NiPd₁₂Al₃ [P4/mmm, No. 123] / r2SCAN / highest spin moment in any atom-centred sphere 0.94 μ_B